Simulation summary

According to PBEsol+SOC, CrS [P63/mmc] has a density of electronic states g(E) within roughly 0.2 eV on either side of the Fermi level of 0.709 states/eV per atom, a largest atomic spin magnetic moment of 2.325 μ_B and a largest single-atom μ_orb (magnitude) of 0.018 μ_B. Experiment gives CrS (monoclinic, C2/c) an ordered moment of 3.4 μB (for Cr, neutron diffraction). According to HSEsol, a 2D sheet of InSiTe3 has an electron affinity (EA) of 4.32 eV. At the PET-OMAD-S (machine-learned potential) level, PtTaSe3Te [Cm] (remark: doubtful: it includes the strain energy of another functional's geometry) shows a formation energy from the elements of -0.49 eV atom⁻¹. According to DFT (PBEsol), ZnPb2MgS4 [I-4] (pressurized to 3 GPa) has a theoretical density of 6.067 g cm⁻³, a nearest-neighbor distance averaged over all atoms of 2.453 Å, a shortest Pb–X distance (X in the first shell) of 2.820 Å and a maximum distance from Pb to its first-shell neighbors of 2.880 Å. At the DFT (r2SCAN) level, Al3PAs2 [P-3m1] shows an elastic constant C44 of 54.95 GPa, an isotropic Poisson ratio (VRH) of 0.287, a longitudinal sound velocity vl (polycrystalline) of 6.221 km s⁻¹, a transverse elastic wave velocity in the polycrystal of 3.399 km s⁻¹ and a ΘD (elastic) of 435.1 K. According to DFT-LDA, AlMn [Pm-3m] (up-up-down-down antiferromagnetic order) has a volume of 11.9 Å³ per atom. According to hybrid DFT (HSE06), Al2Mg3S6 [R3] (lattice parameters set to Mg3Al2Se6 values) has a nearest-neighbor distance averaged over all atoms of 2.342 Å and a first-shell ⟨d⟩ at the S site of 2.450 Å. According to RPA@PBEsol, FeCo2Si [P4/mmm] (remark: doubtful: it includes the strain energy of another functional's geometry) has an energy difference ΔE with respect to the Fm-3m ordered configuration of 117.8 meV/atom. At the PBEsol+D3(BJ) level, PbSr2O4 [Cmce] shows a maximum zone-centre vibrational frequency of the computational cell of 657.5 1/cm. At the DFT (r2SCAN) level, CoCu4In [F-43m] (remark: doubtful: the cells may be in different spin or electronic states, so their differences needn't come from the stated change) shows a theoretical density of 9.007 g cm⁻³, a nearest-neighbor distance averaged over all atoms of 2.538 Å, a shortest In–X distance (X in the first shell) of 2.824 Å and a maximum distance from In to its first-shell neighbors of 2.948 Å. According to MACE-MPA-0 (machine-learned potential), SnSi5 [C222] (remark: without LO-TO splitting) has a highest phonon wavenumber at q = 0 (without LO–TO splitting) of 414 1/cm. At the DFT (PBEsol) level, Rb2TlCl5 [I4mm] shows a formation energy from the elements of -1.41 eV atom⁻¹. According to DFT (r2SCAN), InGaN2 [P-3m1] has a formation energy from the elements of -0.09 eV atom⁻¹. At the PBEsol+DMFT level, Al2Co7Ni [P3m1] (at 20 GPa) shows a maximum PM-phase persistent d-shell moment of 0.684 μ_B, a largest instantaneous d-electron local moment of 1.576 μ_B and a mass enhancement m*/m of 1.799. At the DFT (PBEsol) level, RaMgPH [P3m1] (remark: without LO-TO splitting) shows a highest phonon wavenumber at q = 0 (without LO–TO splitting) of 941 1/cm. According to WC, Cu2SrSiS4 [P-42c] has a calculated VBM–CBM gap of 0.94 eV. Experiment gives Cu2SrSiS4 (trigonal) a band gap of 3.04 eV.